Calculated properties

crystal  symmetry  functional  result
AlCu2Mg3  Fd-3m  r2SCAN  Fermi-level DOS projected onto Cu 3d orbitals (per eV per Cu atom) 0.070; Fermi-level DOS projected onto Al 3p orbitals (per eV per Al atom) 0.41
AgTlRbCl3  P2_1/m  r²SCAN with spin–orbit coupling  spin-splitting energy ΔE (VB) 0.00 meV; VB spin-splitting coefficient α 0.00 eV Å; conduction-band spin splitting Δc 0.00 meV; conduction band spin splitting parameter αc 0.00 eV Å